Simulation summary

TiTe [Pnma] | DFT-r2SCAN | formation energy: -0.77 eV per atom
LiGaSn [Fmmm] | BLYP (remark: doubtful: it includes the strain energy of another functional's geometry) | formation energy: -0.11 eV per atom
Ni2GaSb [P-6m2] | TM | formation energy: -0.30 eV per atom
Sc5AlN6 [P-3m1] | DFT (LDA) (remark: doubtful: it includes the strain energy of another functional's geometry) | formation energy: -2.19 eV per atom
TiHfTaSe6 [P3m1] | DFT-r2SCAN (remark: doubtful: it includes the strain energy of another functional's geometry) | formation energy: -1.23 eV per atom
SrCdO2 [R-3m] | DFT-PBEsol | formation energy: -1.94 eV per atom
Cu5In [P-6m2] | DFT (LDA) | formation energy: 0.25 eV per atom
TaNbWMo [I4/mmm] | MACE-MPA-0 (machine-learned potential) | formation energy: -0.11 eV per atom